Y3Mg3RhIrCu (P-6) was studied in r2SCAN (remark: metallic, and in good metals electrons carry most of the heat), where its K/μ equals 2.60, its speed of sound (longitudinal) equals 4.45 km s⁻¹, its speed of sound (transverse waves) equals 2.25 km s⁻¹, its mean acoustic wave velocity equals 2.52 km s⁻¹, its Debye temperature θD equals 273 K and its amorphous limit of the lattice thermal conductivity equals 0.66 W m-1 K-1.
Y4Al2P (C2/m) was studied in r2SCAN (remark: metallic, and in good metals electrons carry most of the heat), where its K/μ equals 2.31, its speed of sound (longitudinal) equals 5.00 km s⁻¹, its speed of sound (transverse waves) equals 2.62 km s⁻¹, its mean acoustic wave velocity equals 2.93 km s⁻¹, its Debye temperature θD equals 294 K and its amorphous limit of the lattice thermal conductivity equals 0.65 W m-1 K-1.
Ca3As2P (P-62m) was studied in r2SCAN+rVV10, where its K/μ equals 1.55, its speed of sound (longitudinal) equals 5.53 km s⁻¹, its speed of sound (transverse waves) equals 3.26 km s⁻¹, its mean acoustic wave velocity equals 3.61 km s⁻¹, its Debye temperature θD equals 367 K and its amorphous limit of the lattice thermal conductivity equals 0.78 W m-1 K-1.
Within r2SCAN+rVV10, NiAs-type LaI (remark: metallic, and in good metals electrons carry most of the heat) is found to have a K/μ of 1.40, a speed of sound (longitudinal) of 3.73 km s⁻¹, a speed of sound (transverse waves) of 2.25 km s⁻¹, a mean acoustic wave velocity of 2.49 km s⁻¹, a Debye temperature θD of 232 K and an amorphous limit of the lattice thermal conductivity of 0.45 W m-1 K-1.
RhTaO4 (I41md) was studied in r2SCAN, where its K/μ equals 2.65, its speed of sound (longitudinal) equals 6.61 km s⁻¹, its speed of sound (transverse waves) equals 3.31 km s⁻¹, its mean acoustic wave velocity equals 3.71 km s⁻¹, its Debye temperature θD equals 494 K and its amorphous limit of the lattice thermal conductivity equals 1.5 W m-1 K-1.
Within r2SCAN+rVV10, Y2Te5O13 (P-1) is found to have a K/μ of 1.45, a speed of sound (longitudinal) of 4.00 km s⁻¹, a speed of sound (transverse waves) of 2.40 km s⁻¹, a mean acoustic wave velocity of 2.65 km s⁻¹, a Debye temperature θD of 320 K and an amorphous limit of the lattice thermal conductivity of 0.80 W m-1 K-1.
TbBi2O4Br (P4/mmm) was studied in r2SCAN, where its K/μ equals 1.79, its speed of sound (longitudinal) equals 3.90 km s⁻¹, its speed of sound (transverse waves) equals 2.21 km s⁻¹, its mean acoustic wave velocity equals 2.45 km s⁻¹, its Debye temperature θD equals 281 K and its amorphous limit of the lattice thermal conductivity equals 0.69 W m-1 K-1.
Within r2SCAN, NiPd3Ge4 (Pm) (remark: metallic, and in good metals electrons carry most of the heat) is found to have a K/μ of 2.53, a speed of sound (longitudinal) of 4.87 km s⁻¹, a speed of sound (transverse waves) of 2.48 km s⁻¹, a mean acoustic wave velocity of 2.78 km s⁻¹, a Debye temperature θD of 332 K and an amorphous limit of the lattice thermal conductivity of 0.88 W m-1 K-1.
Within r2SCAN, TbOs2Si2 (I4/mmm) (remark: metallic, and in good metals electrons carry most of the heat) is found to have a K/μ of 1.91, a speed of sound (longitudinal) of 5.04 km s⁻¹, a speed of sound (transverse waves) of 2.80 km s⁻¹, a mean acoustic wave velocity of 3.12 km s⁻¹, a Debye temperature θD of 363 K and an amorphous limit of the lattice thermal conductivity of 0.91 W m-1 K-1.
Within r2SCAN, YPd4Au (F-43m) (remark: metallic, and in good metals electrons carry most of the heat) is found to have a K/μ of 2.65, a speed of sound (longitudinal) of 4.44 km s⁻¹, a speed of sound (transverse waves) of 2.22 km s⁻¹, a mean acoustic wave velocity of 2.50 km s⁻¹, a Debye temperature θD of 287 K and an amorphous limit of the lattice thermal conductivity of 0.74 W m-1 K-1.
Within r2SCAN, Sc2Cr4Al3C3 (C2/c) (remark: metallic, and in good metals electrons carry most of the heat) is found to have a K/μ of 1.23, a speed of sound (longitudinal) of 8.02 km s⁻¹, a speed of sound (transverse waves) of 5.01 km s⁻¹, a mean acoustic wave velocity of 5.52 km s⁻¹, a Debye temperature θD of 703 K and an amorphous limit of the lattice thermal conductivity of 1.8 W m-1 K-1.
CsBaB3O6 (P321) was studied in r2SCAN, where its K/μ equals 2.54, its speed of sound (longitudinal) equals 3.96 km s⁻¹, its speed of sound (transverse waves) equals 2.01 km s⁻¹, its mean acoustic wave velocity equals 2.26 km s⁻¹, its Debye temperature θD equals 269 K and its amorphous limit of the lattice thermal conductivity equals 0.72 W m-1 K-1.
Within r2SCAN, cerussite (PbCO3) (Pnma) is found to have a K/μ of 2.88, a speed of sound (longitudinal) of 3.83 km s⁻¹, a speed of sound (transverse waves) of 1.86 km s⁻¹, a mean acoustic wave velocity of 2.09 km s⁻¹, a Debye temperature θD of 262 K and an amorphous limit of the lattice thermal conductivity of 0.74 W m-1 K-1.
Sc4GaSnC2 (P-6m2) was studied in r2SCAN (remark: metallic, and in good metals electrons carry most of the heat), where its K/μ equals 1.42, its speed of sound (longitudinal) equals 6.43 km s⁻¹, its speed of sound (transverse waves) equals 3.87 km s⁻¹, its mean acoustic wave velocity equals 4.28 km s⁻¹, its Debye temperature θD equals 489 K and its amorphous limit of the lattice thermal conductivity equals 1.2 W m-1 K-1.
C8H12BrN3O3S (P21) was studied in r2SCAN+rVV10, where its K/μ equals 2.73, its speed of sound (longitudinal) equals 3.70 km s⁻¹, its speed of sound (transverse waves) equals 1.84 km s⁻¹, its mean acoustic wave velocity equals 2.06 km s⁻¹, its Debye temperature θD equals 288 K and its amorphous limit of the lattice thermal conductivity equals 0.90 W m-1 K-1.
Mn2RhO6 (P-31m) was studied in r2SCAN+U+rVV10, where its K/μ equals 2.07, its speed of sound (longitudinal) equals 4.83 km s⁻¹, its speed of sound (transverse waves) equals 2.62 km s⁻¹, its mean acoustic wave velocity equals 2.92 km s⁻¹, its Debye temperature θD equals 395 K and its amorphous limit of the lattice thermal conductivity equals 1.2 W m-1 K-1.
Within r2SCAN, Zr2VMn3 (P63/mmc) (remark: metallic, and in good metals electrons carry most of the heat) is found to have a K/μ of 1.25, a speed of sound (longitudinal) of 4.92 km s⁻¹, a speed of sound (transverse waves) of 3.06 km s⁻¹, a mean acoustic wave velocity of 3.37 km s⁻¹, a Debye temperature θD of 394 K and an amorphous limit of the lattice thermal conductivity of 0.95 W m-1 K-1.
Within r2SCAN+rVV10, Ba2AuAs (Fm-3m) is found to have a K/μ of 1.73, a speed of sound (longitudinal) of 3.18 km s⁻¹, a speed of sound (transverse waves) of 1.82 km s⁻¹, a mean acoustic wave velocity of 2.02 km s⁻¹, a Debye temperature θD of 191 K and an amorphous limit of the lattice thermal conductivity of 0.38 W m-1 K-1.
Au3Ga2Bi2 (C2/m) was studied in r2SCAN (remark: metallic, and in good metals electrons carry most of the heat), where its K/μ equals 4.49, its speed of sound (longitudinal) equals 2.60 km s⁻¹, its speed of sound (transverse waves) equals 1.08 km s⁻¹, its mean acoustic wave velocity equals 1.22 km s⁻¹, its Debye temperature θD equals 125 K and its amorphous limit of the lattice thermal conductivity equals 0.32 W m-1 K-1.
Within r2SCAN, Nb8Ga (Fmmm) (remark: metallic, and in good metals electrons carry most of the heat) is found to have a K/μ of 3.59, a speed of sound (longitudinal) of 5.29 km s⁻¹, a speed of sound (transverse waves) of 2.39 km s⁻¹, a mean acoustic wave velocity of 2.69 km s⁻¹, a Debye temperature θD of 307 K and an amorphous limit of the lattice thermal conductivity of 0.82 W m-1 K-1.
Sr4FeNbO8 (Cmmm) was studied in r2SCAN+U, where its K/μ equals 1.86, its speed of sound (longitudinal) equals 6.55 km s⁻¹, its speed of sound (transverse waves) equals 3.66 km s⁻¹, its mean acoustic wave velocity equals 4.08 km s⁻¹, its Debye temperature θD equals 502 K and its amorphous limit of the lattice thermal conductivity equals 1.3 W m-1 K-1.
MoRu3 (Imm2) was studied in r2SCAN (remark: metallic, and in good metals electrons carry most of the heat), where its K/μ equals 1.86, its speed of sound (longitudinal) equals 6.80 km s⁻¹, its speed of sound (transverse waves) equals 3.80 km s⁻¹, its mean acoustic wave velocity equals 4.23 km s⁻¹, its Debye temperature θD equals 523 K and its amorphous limit of the lattice thermal conductivity equals 1.4 W m-1 K-1.
Ba2SrZn2 (Cmmm) was studied in r2SCAN (remark: metallic, and in good metals electrons carry most of the heat), where its K/μ equals 1.93, its speed of sound (longitudinal) equals 2.27 km s⁻¹, its speed of sound (transverse waves) equals 1.25 km s⁻¹, its mean acoustic wave velocity equals 1.40 km s⁻¹, its Debye temperature θD equals 120 K and its amorphous limit of the lattice thermal conductivity equals 0.22 W m-1 K-1.
Within r2SCAN, VNi6Zn (P4/mmm) (remark: metallic, and in good metals electrons carry most of the heat) is found to have a K/μ of 2.17, a speed of sound (longitudinal) of 6.26 km s⁻¹, a speed of sound (transverse waves) of 3.34 km s⁻¹, a mean acoustic wave velocity of 3.73 km s⁻¹, a Debye temperature θD of 502 K and an amorphous limit of the lattice thermal conductivity of 1.5 W m-1 K-1.